- O vacancy near the interface of amorphous HfO<sub>2</sub> on single-layer WSe<sub>2</sub>, in the amorphous HfO<sub>2</sub>, 2.0 Å away from interface 1: r2SCAN+rVV10 (remark: one site in one model; one charge is only metastable; the defect moves or rebonds away from this site; includes a wider rearrangement of the stack; a lower structure may be missing; the same calculation in HSE06 missed its lab check) transition level above valence band of monolayer WSe2 (+2/+1) 1.64 eV, transition level above valence band of monolayer WSe2 (+2/0) 1.52 eV